According to RPBE-D3(0) on r²SCAN+rVV10 geometries, the system of one Br atom and an unsupported graphene layer with one vacant C site (remark: barely checked against measurements) has a change in adsorption energy from the pristine sheet to the deepest site, negative if more strongly bound of -1.78 eV.